Computed values

the first intermediate of Si–N bond scission in Si(NH$_2$)$_3$-N(CH$_3$)SiH$_3$ (SiCN cluster model) by HF in water (3 further explicit waters, etchant at 1 mol/L, associative path; at this point: adduct) was studied in ωB97M-V/SMD//B3LYP-D4, where its Si–N(leaving group) Wiberg bond index equals 0.73, its central Si atomic charge (IAO) equals 1.75 e, its leaving N atom charge (IAO) equals -1.02 e and its Si-F Wiberg bond order (new bond) equals 0.45.
the gas-phase dissociative ionization e⁻ + AlMe(OEt) → AlMe + OEt⁺ (rearranged) + 2 e⁻ was studied in B2GP-PLYP-D3(BJ)//ωB97X-D3(BJ) (remark: not checked against measurements), where its thermochemical onset at 0 K equals 9.70 eV.
Within HSE06 on r2SCAN geometries, an ordered alloy formed by replacing 1 out of every 8 Al atoms with Mg in aluminum nitride [P6$_3$mc] (wurtzite-type, uncharged Al$_7$MgN$_8$ cell in space group P3m1, [0001] tensile loading with all other stresses relaxed to zero) (remark: on a coarse k-mesh that may miss the band edges) is found to have an E$_g$ at the highest stress reached in r2SCAN (highest filled to lowest empty state, 0 if the impurity supplies carriers) of 0.00 eV.
wurtzite Al$_{0.67}$Sc$_{0.33}$N with 8.33% B on the cation sublattice (0 GPa, Al$_{28}$Sc$_{16}$B$_4$N$_{48}$ quasirandom supercell, single configuration) was studied in GGA-PBEsol, where its ε$_⊥$^S (static, E ⊥ c) equals 10.72 and its ε$_{33}$^S (static) equals 18.36.